Simulation summary

C3S8 (space group P-1) by r2SCAN+rVV10 -> C 2p PDOS per atom integrated over occupied states 3.1, S 3p PDOS per atom integrated over occupied states 4.0, centroid of the occupied S 3p PDOS (E_VBM = 0) -3.66 eV
Bi6SbO12 (space group R-3) by r2SCAN -> Bi 6s PDOS per atom integrated over occupied states 1.7, band center ε_6s − EF of occupied Bi states -8.07 eV, Bi 6p PDOS per atom integrated over occupied states 1.3, band center ε_6p − EF of occupied Bi states -3.68 eV, Sb 5s PDOS per atom integrated over occupied states 0.7, band center ε_5s − EF of occupied Sb states -7.98 eV
MnPS (space group P21/c) by r2SCAN -> Mn 3d PDOS per atom integrated over occupied states 5.7, band center ε_3d − EF of occupied Mn states -2.82 eV, P 3p PDOS per atom integrated over occupied states 3.5, band center ε_3p − EF of occupied P states -4.05 eV, S 3p PDOS per atom integrated over occupied states 4.5, band center ε_3p − EF of occupied S states -4.92 eV
K3NaMg2Pb2 (space group Pm) by r2SCAN -> K 3p PDOS per atom integrated over occupied states 6.0, band center ε_3p − EF of occupied K states -15.22 eV, Pb 6s PDOS per atom integrated over occupied states 1.8, band center ε_6s − EF of occupied Pb states -8.11 eV, Pb 6p PDOS per atom integrated over occupied states 4.0, band center ε_6p − EF of occupied Pb states -0.98 eV
AlGa2Mg8 (space group Immm) by r2SCAN -> Ga 4s PDOS per atom integrated over occupied states 1.7, band center ε_4s − EF of occupied Ga states -6.54 eV, Ga 4p PDOS per atom integrated over occupied states 3.9, band center ε_4p − EF of occupied Ga states -2.59 eV, Al 3p PDOS per atom integrated over occupied states 3.8, band center ε_3p − EF of occupied Al states -2.54 eV
BaB4O6F2 (space group P21/c) by r2SCAN -> F 2p PDOS per atom integrated over occupied states 5.6, centroid of the occupied F 2p PDOS (E_VBM = 0) -3.10 eV
Au3Ag2La4 (space group C2/m) by r2SCAN -> La 5d PDOS per atom integrated over occupied states 2.3, band center ε_5d − EF of occupied La states -2.04 eV, La 4f PDOS per atom integrated over occupied states 0.2, band center ε_4f − EF of occupied La states -1.97 eV, Ag 4d PDOS per atom integrated over occupied states 9.8, band center ε_4d − EF of occupied Ag states -4.99 eV
ordered YTe0.2Se0.8 (space group C2/m) by r2SCAN+rVV10 -> Y 4d PDOS per atom integrated over occupied states 2.2, Te 5s PDOS per atom integrated over occupied states 1.6, band center ε_5s − EF of occupied Te states -12.97 eV, Te 5p PDOS per atom integrated over occupied states 4.5, band center ε_5p − EF of occupied Te states -4.53 eV, Se 4p PDOS per atom integrated over occupied states 4.6
EuGeSbO6 (space group P312) by r2SCAN -> Eu 5d PDOS per atom integrated over occupied states 1.0, centroid of the occupied Eu 5d PDOS (E_VBM = 0) -2.78 eV, Eu 4f PDOS per atom integrated over occupied states 6.2, centroid of the occupied Eu 4f PDOS (E_VBM = 0) -0.92 eV, Ge 4s PDOS per atom integrated over occupied states 0.6, centroid of the occupied Ge 4s PDOS (E_VBM = 0) -7.23 eV
Al4Cu15Ge (space group P4/mmm) by r2SCAN -> Ge 4p PDOS per atom integrated over occupied states 3.5, band center ε_4p − EF of occupied Ge states -4.27 eV
In2AgBa3 (space group Cmmm) by r2SCAN -> Ba 5p PDOS per atom integrated over occupied states 6.0, band center ε_5p − EF of occupied Ba states -14.21 eV, Ag 4d PDOS per atom integrated over occupied states 9.9, band center ε_4d − EF of occupied Ag states -4.86 eV, In 5s PDOS per atom integrated over occupied states 1.7, band center ε_5s − EF of occupied In states -5.00 eV
Ga2Rb2P2S9 (space group Pmn21) by r2SCAN+rVV10 -> Rb 4p PDOS per atom integrated over occupied states 6.0, centroid of the occupied Rb 4p PDOS (E_VBM = 0) -9.86 eV, Ga 4s PDOS per atom integrated over occupied states 0.9, centroid of the occupied Ga 4s PDOS (E_VBM = 0) -7.47 eV, Ga 4p PDOS per atom integrated over occupied states 1.7, P 3p PDOS per atom integrated over occupied states 2.8
Ga3ZnMg12 (space group P4/mmm) by r2SCAN -> Zn 3d PDOS per atom integrated over occupied states 10, band center ε_3d − EF of occupied Zn states -7.38 eV, Ga 4s PDOS per atom integrated over occupied states 1.7, band center ε_4s − EF of occupied Ga states -6.09 eV, Ga 4p PDOS per atom integrated over occupied states 3.6, band center ε_4p − EF of occupied Ga states -2.46 eV
LaAg2O4 (space group C2/c) by r2SCAN -> O 2p PDOS per atom integrated over occupied states 4.9, centroid of the occupied O 2p PDOS (E_VBM = 0) -3.02 eV
PaCa2P3 (space group C2/m) by r2SCAN -> Pa 6d PDOS per atom integrated over occupied states 3.0, Pa 5f PDOS per atom integrated over occupied states 1.6, centroid of the occupied Pa 5f PDOS (E_VBM = 0) -0.58 eV, P 3p PDOS per atom integrated over occupied states 4.2, centroid of the occupied P 3p PDOS (E_VBM = 0) -1.19 eV
NpCaRbBr6 (space group P-31c) by r2SCAN+U -> Rb 4p PDOS per atom integrated over occupied states 6.0, centroid of the occupied Rb 4p PDOS (E_VBM = 0) -10.27 eV, Np 6d PDOS per atom integrated over occupied states 1.7, Np 5f PDOS per atom integrated over occupied states 4.2, centroid of the occupied Np 5f PDOS (E_VBM = 0) -0.30 eV, Br 4p PDOS per atom integrated over occupied states 5.5
LiNbO3 (space group R3m) by r2SCAN -> Nb 4d PDOS per atom integrated over occupied states 2.6, centroid of the occupied Nb 4d PDOS (E_VBM = 0) -3.83 eV, O 2p PDOS per atom integrated over occupied states 4.9, centroid of the occupied O 2p PDOS (E_VBM = 0) -2.43 eV
Ca3AsCl3 (space group Pm-3m) by r2SCAN+rVV10 -> As 4s PDOS per atom integrated over occupied states 1.7, centroid of the occupied As 4s PDOS (E_VBM = 0) -9.16 eV, As 4p PDOS per atom integrated over occupied states 5.1, centroid of the occupied As 4p PDOS (E_VBM = 0) -0.93 eV, Cl 3p PDOS per atom integrated over occupied states 5.8, centroid of the occupied Cl 3p PDOS (E_VBM = 0) -4.30 eV
MnSrTlCl5 (space group C2/c) by r2SCAN+U+rVV10 -> Tl 6s PDOS per atom integrated over occupied states 2.0, centroid of the occupied Tl 6s PDOS (E_VBM = 0) -2.81 eV, Tl 6p PDOS per atom integrated over occupied states 0.7, Mn 3d PDOS per atom integrated over occupied states 5.2, centroid of the occupied Mn 3d PDOS (E_VBM = 0) -2.40 eV, Cl 3p PDOS per atom integrated over occupied states 5.7
Np2PaRb2Se6 (space group C2/m) by r2SCAN+rVV10 -> Rb 4p PDOS per atom integrated over occupied states 6.0, centroid of the occupied Rb 4p PDOS (E_VBM = 0) -11.92 eV, Pa 6d PDOS per atom integrated over occupied states 2.4, Pa 5f PDOS per atom integrated over occupied states 1.8, centroid of the occupied Pa 5f PDOS (E_VBM = 0) -1.00 eV, Np 6d PDOS per atom integrated over occupied states 1.9
SnIrSr (space group C2/m) by r2SCAN -> Ir 5d PDOS per atom integrated over occupied states 8.3, band center ε_5d − EF of occupied Ir states -2.37 eV, Sn 5s PDOS per atom integrated over occupied states 1.6, band center ε_5s − EF of occupied Sn states -7.51 eV, Sn 5p PDOS per atom integrated over occupied states 3.1, band center ε_5p − EF of occupied Sn states -2.66 eV
Ga2PdSrGe (space group Cmcm) by r2SCAN -> Pd 4d PDOS per atom integrated over occupied states 9.3, band center ε_4d − EF of occupied Pd states -3.53 eV, Ga 4s PDOS per atom integrated over occupied states 1.2, band center ε_4s − EF of occupied Ga states -6.36 eV, Ga 4p PDOS per atom integrated over occupied states 2.2, band center ε_4p − EF of occupied Ga states -3.49 eV
AlY4La (space group P4/mmm) by r2SCAN -> La 5d PDOS per atom integrated over occupied states 2.5, band center ε_5d − EF of occupied La states -0.99 eV, La 4f PDOS per atom integrated over occupied states 0.1, band center ε_4f − EF of occupied La states -0.63 eV, Y 4d PDOS per atom integrated over occupied states 2.0, band center ε_4d − EF of occupied Y states -1.10 eV
C14H12O5 (space group P-1) by r2SCAN+rVV10 -> C 2p PDOS per atom integrated over occupied states 2.6, centroid of the occupied C 2p PDOS (E_VBM = 0) -5.16 eV, H 1s PDOS per atom integrated over occupied states 0.7, centroid of the occupied H 1s PDOS (E_VBM = 0) -5.17 eV, O 2p PDOS per atom integrated over occupied states 4.5, centroid of the occupied O 2p PDOS (E_VBM = 0) -4.04 eV
RhPd3Sb2 (space group C2/m) by r2SCAN -> Sb 5p PDOS per atom integrated over occupied states 3.1, band center ε_5p − EF of occupied Sb states -4.44 eV
RuSbO4 (space group I41md) by r2SCAN -> O 2p PDOS per atom integrated over occupied states 5.0, centroid of the occupied O 2p PDOS (E_VBM = 0) -5.33 eV
Ti5C4O (space group R-3m) by r2SCAN -> Ti 3d PDOS per atom integrated over occupied states 2.7, band center ε_3d − EF of occupied Ti states -3.69 eV, C 2p PDOS per atom integrated over occupied states 3.4, band center ε_2p − EF of occupied C states -3.64 eV, O 2p PDOS per atom integrated over occupied states 5.0, band center ε_2p − EF of occupied O states -6.94 eV
CuCeLa2S5 (space group Cmc21) by r2SCAN -> La 5d PDOS per atom integrated over occupied states 1.7, La 4f PDOS per atom integrated over occupied states 0.2, band center ε_4f − EF of occupied La states -2.66 eV, Ce 5d PDOS per atom integrated over occupied states 1.8, Ce 4f PDOS per atom integrated over occupied states 1.2, band center ε_4f − EF of occupied Ce states -0.39 eV
Nd(NO3)(SO4)·3H2O (space group P21/m) by r2SCAN+rVV10 -> S 3p PDOS per atom integrated over occupied states 1.2, centroid of the occupied S 3p PDOS (E_VBM = 0) -5.81 eV, O 2p PDOS per atom integrated over occupied states 4.8, centroid of the occupied O 2p PDOS (E_VBM = 0) -2.96 eV
Ba3NiC4 (space group C2/m) by r2SCAN -> Ba 5p PDOS per atom integrated over occupied states 6.0, band center ε_5p − EF of occupied Ba states -14.18 eV, Ni 3d PDOS per atom integrated over occupied states 8.9, band center ε_3d − EF of occupied Ni states -2.10 eV, C 2p PDOS per atom integrated over occupied states 3.5, band center ε_2p − EF of occupied C states -4.68 eV
MgZr4Rh (space group P4/mmm) by r2SCAN -> Zr 4d PDOS per atom integrated over occupied states 3.1, band center ε_4d − EF of occupied Zr states -1.68 eV, Rh 4d PDOS per atom integrated over occupied states 8.3, band center ε_4d − EF of occupied Rh states -3.06 eV
CsSbP2O8 (space group P-3) by r2SCAN -> Cs 5p PDOS per atom integrated over occupied states 6.0, centroid of the occupied Cs 5p PDOS (E_VBM = 0) -5.07 eV, Sb 5s PDOS per atom integrated over occupied states 0.7, centroid of the occupied Sb 5s PDOS (E_VBM = 0) -10.13 eV, Sb 5p PDOS per atom integrated over occupied states 1.1, centroid of the occupied Sb 5p PDOS (E_VBM = 0) -6.88 eV